Simulation summary

We ran ωB97M-V//PBE0-D3(BJ) on gaseous As(NMe2)2 and found that its spin multiplicity of the lowest-energy spin state is 2.

We ran ωB97M-V//ωB97X-D3(BJ) on gaseous Mn(MeCp)(CO)⁺ (cation of: carbonyl(methylcyclopentadienyl)manganese) and found that its ground-state 2S + 1 value is 6.

When gaseous CoCp(C2H4)2⁺ (cation of: (cyclopentadienyl)bis(ethylene)cobalt) is calculated with ωB97M-V//ωB97X-D3(BJ), the ground-state 2S + 1 value is 2.

We ran ωB97M-V//PBE0-D3(BJ) on gaseous NiCl2(tmeda) (tmeda: tetramethylethylenediamine) and found that its spin multiplicity of the lowest-energy spin state is 3.

We ran ωB97M-V//ωB97X-D3(BJ) on gaseous SbHCl⁺ (cation of: chlorohydridoantimony) and found that its ground-state 2S + 1 value is 1.

When gaseous W(CO)(N2)⁻ (anion of: carbonyl(dinitrogen)tungsten) is calculated with ωB97M-V//ωB97X-D3(BJ) (remark: spin-contaminated), the ground-state 2S + 1 value is 2.

We ran ωB97M-V//PBE0-D3(BJ) on gaseous Pt(acac)2 (acac: acetylacetonato) and found that its spin multiplicity of the lowest-energy spin state is 1.

When gaseous IrHF2 is calculated with ωB97M-V//PBE0-D3(BJ), the spin multiplicity of the lowest-energy spin state is 3.

We ran ωB97M-V//ωB97X-D3(BJ) on gaseous Mo(OMe)3⁻ (anion of: trimethoxomolybdenum) and found that its ground-state 2S + 1 value is 3.

We ran ωB97M-V//ωB97X-D3(BJ) on gaseous Ti(NEt2)2⁺ (rearranged, cation of: bis(diethylamido)titanium) and found that its ground-state 2S + 1 value is 2.

When gaseous BI2 is calculated with ωB97M-V//PBE0-D3(BJ), the spin multiplicity of the lowest-energy spin state is 2.

We ran ωB97M-V//ωB97X-D3(BJ) on gaseous CrOF2⁺ (cation of: difluorooxochromium) and found that its ground-state 2S + 1 value is 2.

When gaseous MnCp2 is calculated with ωB97M-V//ωB97X-D3(BJ) (remark: a ground state's spin is unsure), the 2S + 1 of the lowest-energy spin state is 6.

When gaseous Hf(NMe2)2(OEt)⁻ (anion of: bis(dimethylamido)(ethoxo)hafnium) is calculated with ωB97M-V//ωB97X-D3(BJ), the ground-state 2S + 1 value is 1.

When gaseous ReF5 is calculated with ωB97M-V//PBE0-D3(BJ), the spin multiplicity of the lowest-energy spin state is 3.

When gaseous WCl2Br (name: bromodichlorotungsten) is calculated with ωB97M-V//ωB97X-D3(BJ), the ground-state 2S + 1 value is 4.

When gaseous IrO2I⁻ (anion of: iododioxoiridium) is calculated with ωB97M-V//ωB97X-D3(BJ), the ground-state 2S + 1 value is 2.

We ran ωB97M-V//ωB97X-D3(BJ) on gaseous TiCpCl2 and found that its 2S + 1 of the lowest-energy spin state is 2.

We ran ωB97M-V//ωB97X-D3(BJ) on gaseous CFClI⁻ (anion of: chlorofluoroiodomethyl radical) and found that its ground-state 2S + 1 value is 1.

We ran ωB97M-V//PBE0-D3(BJ) on gaseous TiMe3 and found that its spin multiplicity of the lowest-energy spin state is 2.

We ran ωB97M-V//PBE0-D3(BJ) on gaseous Ru(acac)2(CO)2 (acac: acetylacetonate) and found that its multiplicity of the lowest-energy spin state is 1.

We ran ωB97M-V//ωB97X-D3(BJ) on gaseous OsS3 (name: osmium trisulfide) and found that its ground-state 2S + 1 value is 1.

When gaseous TiCl(NH2)⁺ (cation of: amidochlorotitanium) is calculated with ωB97M-V//ωB97X-D3(BJ), the ground-state 2S + 1 value is 2.

When gaseous FeH(CO)4 (name: tetracarbonylhydridoiron) is calculated with ωB97M-V//ωB97X-D3(BJ), the ground-state 2S + 1 value is 2.